First-principles data

## phosphosilicate glass with one P to eight Si (modelled as Si32P4O74), reaction P=O + H2 → P(H)-OH of one molecule with one P=O bond, at one 1.45 Å bond picked as typical, with the attacked P bonded to O at 1.45, O at 1.55, O at 1.58 and O at 1.58 Å, and the double bond's O to 1 P, before the molecule comes
r²SCAN+rVV10 results
remark: the glass is a bond-switching model
Bader charge of the attacked P: 3.76 e
Bader charge of the double bond's O: -1.46 e